cubic Ba2 Nb1 O6 Sn1 in Fm-3m by DFT-LDA => formation energy from the elements -2.8 eV per atom